{"compound": "SbGa₃S₄Te₂", "space_group": "Cm", "method": "PBEsol", "electron band mass [m0]": 0.79}
{"compound": "Ca4Bi2O", "space_group": "I4/mmm", "system": "+3.6% shear strain between [001] and [100]", "method": "HSE06", "mean distance to the closest neighbouring atom [Å]": 2.718, "shortest Bi–neighbor distance in the first coordination shell [Å]": 3.251, "distance from Bi to its farthest first-shell neighbor [Å]": 3.384}
{"compound": "NiAgPd₂In₂", "space_group": "P3m1", "system": "ε_biax = +2% in the (11-20) plane", "method": "HISS", "electronic density of states near the Fermi level (within about 0.2 eV) [states/eV per atom]": 0.307, "strain energy [meV per atom]": 6.101, "average of the two in-plane principal stresses (tension taken as positive) [GPa]": 3.232}
{"compound": "MgSiO₃ post-perovskite", "space_group": "Cmcm", "method": "HSE06", "calculated direct band gap [eV]": 7.100, "median energy of optical transitions [eV]": 15.75, "experiment": "MgSiO3 (enstatite, Pbca): band gap 8.8 eV (300 K, normal-incidence specular reflectance)"}
{"compound": "ordered Si₀.₅Ge₀.₁Sn₀.₄", "space_group": "R3m", "system": "ε_biax = +1% in the (10-10) plane", "method": "MS0", "calculated direct band gap [eV]": 0.197}
{"compound": "Pb₃Sc₂Cr₂As₂O₅", "space_group": "I4/mmm", "method": "SOGGA", "electronic density of states near the Fermi level (within about 0.4 eV) [states/eV per atom]": 0.288, "maximum local spin moment [μ_B]": 2.527}
{"compound": "Ag₁₃In₃", "space_group": "Amm2", "system": "uniaxial [100] strain of +1%", "method": "MACE-MPA-0 (machine-learned potential)", "strain energy [meV per atom]": 0.180, "uniaxial stress (tension positive) [GPa]": 0.316}
{"compound": "Mn3FeAl4", "space_group": "P4/mmm", "system": "-1.5% uniaxial strain along [001]", "method": "r²SCAN", "electronic density of states near the Fermi level (within about 0.2 eV) [states/eV per atom]": 0.606, "spin polarization P close to the Fermi level [%]": -28.53, "maximum local spin moment [μ_B]": 2.573}
{"compound": "Ca₃CuN₂O", "space_group": "P4/mmm", "system": "uniaxial [001] strain of +2%", "method": "r²SCAN", "electronic density of states near the Fermi level (within about 0.2 eV) [states/eV per atom]": 0.542, "strain energy [meV per atom]": 3.803, "uniaxial stress (tension positive) [GPa]": 3.977}
{"compound": "Hg₂CdSeTe₂", "space_group": "P3m1", "method": "PET-OMat-S (machine-learned potential)", "bulk modulus B_0 [GPa]": 37}
{"compound": "NbW₂B₆", "space_group": "R-3m", "method": "PBEsol", "heat of formation [eV per atom]": -0.38}
{"compound": "Ru₇Ir", "space_group": "I4/mmm", "method": "SevenNet-0 (machine-learned potential)", "heat of formation [eV per atom]": 0.01}
{"compound": "Zr₂Ru₃PtSi₂Ge", "space_group": "Amm2", "method": "vdW-DF2", "remark": "doubtful: it includes the strain energy of another functional's geometry", "heat of formation [eV per atom]": -0.44}
{"compound": "Mo₈Al", "space_group": "C2/m", "method": "PBEsol", "remark": "doubtful: it relaxed to a cell whose proportions differ from the given one's by over 8%", "electronic density of states near the Fermi level (within about 0.2 eV) [states/eV per atom]": 0.560}
{"compound": "ordered GaAs₀.₅Sb₀.₅", "space_group": "Aem2", "method": "r²SCAN", "mean atomic volume [A^3/atom]": 25.7}
{"compound": "Hf3Zr3PdSb2", "space_group": "P-62m", "method": "TPSS", "electronic density of states near the Fermi level (within about 0.2 eV) [states/eV per atom]": 0.636}
{"compound": "ordered Zn₀.₅Cd₀.₅Se₂", "space_group": "P2₁/c", "system": "+4.5% [001]/[010] shear strain", "method": "r²SCAN", "remark": "doubtful", "electron band mass [m0]": 0.36}
{"compound": "Sc₂Ni₂Zn", "space_group": "Immm", "system": "at 4 GPa", "method": "PBEsol", "mean atomic volume [A^3/atom]": 14.9}
{"compound": "ordered AgCd₀.₅Zn₁.₅GaS₄", "space_group": "P1", "method": "HSE06", "calculated band gap [eV]": 2.70}
{"compound": "Np₂Pt₂Tl", "space_group": "P4/mbm", "method": "LDA (VWN)", "remark": "not the ground state", "calculated band gap [eV]": 0.00}
{"compound": "α-PbO2-type SnO₂", "space_group": "Pbcn", "method": "PBEsol", "electron band mass [m0]": 0.17, "experiment": "SnO2 (P42/mnm): electron mass 0.3 m_e (density-of-states)"}
{"compound": "AgCuAuI₂Br₂", "space_group": "Aem2", "method": "LDA", "electronic density of states near the Fermi level (within about 0.4 eV) [states/eV per atom]": 0.825}
{"compound": "Fe₃Co₆Ni₂Pd₄", "space_group": "Cm", "system": "Cm-ordered, unlike-pair fraction 67%", "method": "HSEsol", "total magnetic moment per atom [μB per atom]": 1.64}
{"compound": "HfOS", "space_group": "P2₁3", "system": "+3% strain along [001], no Poisson relaxation", "method": "optB88-vdW", "calculated direct band gap [eV]": 3.414}